Simulation summary

When potassium cuprate(III) (space group #63) is calculated with HSE06, the formation energy is -0.97 eV/atom. When HfNiIr2 (space group P4/mmm) is calculated with r2SCAN, the formation energy is -0.72 eV/atom.